Computed values

antimonic oxide in #15
functional: diffusion Monte Carlo on cohesion (with LDA's fixed nodes, against r2SCAN+rVV10)
ΔE_coh (DMC − DFT): -0.08 eV per atom

CClMgSc in #186
functional: diffusion Monte Carlo on cohesion (with LDA's fixed nodes, against r2SCAN)
ΔE_coh (DMC − DFT): -0.12 eV per atom

B₂₂C₄Si₃ in #8
functional: diffusion Monte Carlo on cohesion (with LDA's fixed nodes, against r2SCAN)
ΔE_coh (DMC − DFT): -0.15 eV per atom

α-hexaboron monoxide
functional: diffusion Monte Carlo on cohesion (with LDA's fixed nodes, against r2SCAN)
ΔE_coh (DMC − DFT): -0.17 eV per atom

Mg₃NSb in #221
functional: diffusion Monte Carlo on cohesion (with LDA's fixed nodes, against r2SCAN)
ΔE_coh (DMC − DFT): -0.14 eV per atom

ZnAl2Se4 in P-42c
functional: diffusion Monte Carlo on cohesion (with LDA's fixed nodes, against r2SCAN)
ΔE_coh (DMC − DFT): -0.06 eV per atom

cesium silicofluoride in #225
functional: diffusion Monte Carlo on cohesion (with LDA's fixed nodes, against r2SCAN)
ΔE_coh (DMC − DFT): 0.03 eV per atom

zinc blende aluminum monophosphide in #216
functional: diffusion Monte Carlo on cohesion (with LDA's fixed nodes, against r2SCAN+rVV10)
ΔE_coh (DMC − DFT): -0.16 eV per atom

Ba₆OSSi₂ in #14
functional: diffusion Monte Carlo on cohesion (with LDA's fixed nodes, against r2SCAN+rVV10)
ΔE_coh (DMC − DFT): -0.46 eV per atom

tellurium(IV) fluoride in #76
functional: diffusion Monte Carlo on cohesion (with LDA's fixed nodes, against r2SCAN+rVV10)
ΔE_coh (DMC − DFT): -0.22 eV per atom

magnesium tetraboride in #62
functional: diffusion Monte Carlo on cohesion (with LDA's fixed nodes, against r2SCAN)
ΔE_coh (DMC − DFT): -0.21 eV per atom

Al₂BaI₈ in #118
functional: diffusion Monte Carlo on cohesion (with LDA's fixed nodes, against r2SCAN)
ΔE_coh (DMC − DFT): 0.04 eV per atom